Al0.67Sc0.33N (wurtzite), B content 12.5% of cation sites, σ = 0, single SQS configuration, Al26Sc16B6N48 / LDA / √(C33^D/ρ) 7.83 km/s
wurtzite GaN with 12.5% Be on the cation sublattice compensated by V_N on 4.17% of N sites, σ = 0, single SQS configuration, Ga42Be6N46 / PBEsol (remark: not checked against measurements) / √(C33^D/ρ) 7.92 km/s